According to DFT-r2SCAN, C hopping between interstitial positions in TiSi2 (space group Cmcm) (at the highest saddle for diffusion along [001], C next to 3 Si and 1 Ti) has a nearest C–Si separation of 1.78 angstrom, a nearest C–Ti separation of 1.91 angstrom, a C offset from the nearest ideal Si position of 1.29 angstrom and a C hop length of 1.09 angstrom.